| formula | symmetry | theory | result |
|---|---|---|---|
| LiBa3SbO6 | R-3c, rhombohedral | r²SCAN | rms displacement along one axis at 0 K (Li) 0.117 Å; rms displacement along one axis at 0 K (Ba) 0.036 Å; rms displacement along one axis at 0 K (Sb) 0.030 Å; rms displacement along one axis at 0 K (O) 0.064 Å |
| α-BaZn2As2 | Pnma, orthorhombic | r²SCAN | rms displacement along one axis at 0 K (Ba) 0.041 Å; rms displacement along one axis at 0 K (Zn) 0.048 Å; rms displacement along one axis at 0 K (As) 0.042 Å |
| orthorhombic ZnSiN2 | Pna21 | r²SCAN | rms displacement along one axis at 0 K (Zn) 0.039 Å; rms displacement along one axis at 0 K (Si) 0.038 Å; rms displacement along one axis at 0 K (N) 0.048 Å |
| Ca6HfS8 | Fm-3m, cubic | r²SCAN | rms displacement along one axis at 0 K (Ca) 0.051 Å; rms displacement along one axis at 0 K (Hf) 0.033 Å; rms displacement along one axis at 0 K (S) 0.051 Å |
| HfZr2Ni4Bi2Sb2 | I-42m, tetragonal | r²SCAN | rms displacement along one axis at 0 K (Hf) 0.029 Å; rms displacement along one axis at 0 K (Zr) 0.034 Å; rms displacement along one axis at 0 K (Ni) 0.041 Å; rms displacement along one axis at 0 K (Bi) 0.030 Å; rms displacement along one axis at 0 K (Sb) 0.034 Å |
| CsErS2 | R-3m, rhombohedral | r2SCAN+rVV10 | rms displacement along one axis at 0 K (Cs) 0.045 Å; rms displacement along one axis at 0 K (Er) 0.034 Å; rms displacement along one axis at 0 K (S) 0.051 Å |
| 2H-WSe2 | P63/mmc | r2SCAN+rVV10 | rms displacement along one axis at 0 K (W) 0.027 Å; rms displacement along one axis at 0 K (Se) 0.036 Å |
| RuZn3 | I4/mmm, tetragonal | r²SCAN | rms displacement along one axis at 0 K (Ru) 0.035 Å; rms displacement along one axis at 0 K (Zn) 0.042 Å |
| Gd3MnGaS7 | P63, hexagonal | r²SCAN | rms displacement along one axis at 0 K (Gd) 0.037 Å; rms displacement along one axis at 0 K (Mn) 0.049 Å; rms displacement along one axis at 0 K (Ga) 0.042 Å; rms displacement along one axis at 0 K (S) 0.051 Å |
| BaV2SiO8 | P-3, trigonal | r²SCAN | rms displacement along one axis at 0 K (Ba) 0.041 Å; rms displacement along one axis at 0 K (V) 0.037 Å; rms displacement along one axis at 0 K (Si) 0.042 Å; rms displacement along one axis at 0 K (O) 0.060 Å |
| neodymium(III) sulfide | Pnma, orthorhombic | r²SCAN | rms displacement along one axis at 0 K (Nd) 0.035 Å; rms displacement along one axis at 0 K (S) 0.051 Å |
| WAl12 | Im-3 | r²SCAN | rms displacement along one axis at 0 K (W) 0.027 Å; rms displacement along one axis at 0 K (Al) 0.054 Å |
| cubic strontium germanate | - | r²SCAN | rms displacement along one axis at 0 K (Sr) 0.037 Å; rms displacement along one axis at 0 K (Ge) 0.032 Å; rms displacement along one axis at 0 K (O) 0.057 Å |
| Sr2CaP4 | Fdd2, orthorhombic | r2SCAN+rVV10 | rms displacement along one axis at 0 K (Sr) 0.043 Å; rms displacement along one axis at 0 K (Ca) 0.057 Å; rms displacement along one axis at 0 K (P) 0.053 Å |
| Sr6HfO8 | Fm-3m, cubic | r²SCAN | rms displacement along one axis at 0 K (Sr) 0.039 Å; rms displacement along one axis at 0 K (Hf) 0.028 Å; rms displacement along one axis at 0 K (O) 0.058 Å |
| Na2Gd2MgSi4O12F2 | P21/c, monoclinic | r²SCAN | rms displacement along one axis at 0 K (Na) 0.073 Å; rms displacement along one axis at 0 K (Gd) 0.031 Å; rms displacement along one axis at 0 K (Mg) 0.049 Å; rms displacement along one axis at 0 K (Si) 0.041 Å; rms displacement along one axis at 0 K (O) 0.057 Å; rms displacement along one axis at 0 K (F) 0.058 Å |